DFT results

zinc blende SiGe, vacancy on the silicon sublattice complexed with a substitutional boron impurity at the germanium site (V_Si–B_Ge), ordered alloy, charge state 0, S = 1/2, approximately Cs symmetry by DFT-HSE06 => net spin on all the B atoms 0.00 electrons, net spin on all the Ge atoms 0.72 electrons, net spin on all the Si atoms 0.28 electrons
cubic diamond (carbon), boron-vacancy complex (V_C–B_C), net charge 0, electron spin 1/2, roughly Cs local symmetry by DD-PBE0 on HSE06 geometries (remark: may be spin-contaminated) => net spin on all the B atoms -0.01 electrons, net spin on all the C atoms 1.01 electrons